First-principles data

Task: estimate the GGA-PBEsol result for glaserite-type K3NaMo2O8 in P-3m1, #164 (remark: doubtful).
Answer: electron effective mass 4.90 electron masses

Task: estimate the TM result for Cu2ZrCl6 in R-3, #148 (remark: doubtful).
Answer: electron effective mass 1.82 electron masses

Task: estimate the GGA-PBEsol result for RbAuSe in Cmcm, #63 (with the lattice vectors of CsAuSe).
Answer: electron effective mass 0.45 electron masses

Q: What does r²SCAN give for InHHfF6 in P1, #1?
A: The electron effective mass is 0.78 electron masses.

Q: What does r²SCAN give for BaSr3H4P4 in Imm2?
A: The electron effective mass is 0.56 electron masses.

Q: What does r²SCAN give for PbZn2HgSe2Te2 in Cm, #8?
A: The electron effective mass is 0.43 electron masses.

Q: What does r²SCAN give for RbSnInCl6 in P312, #149?
A: The electron effective mass is 1.16 electron masses.

Q: What does GGA-PBEsol give for NaTlCdS2 in C2/m, #12?
A: The electron effective mass is 0.23 electron masses.